DFT results

According to RPBE//rev-vdW-DF2, MoO2I2 adsorbed on Mo(110) precovered with 10.7 CO per nm² (1.12 nm² cell) (remark: the same calculation in rev-vdW-DF2 missed its lab check on clean surfaces; the layer rearranges into a higher form than its reference, and a lower one may exist; it may split as it lands) has an E_ads − E_ads(clean surface), positive if weaker of 6.10 eV.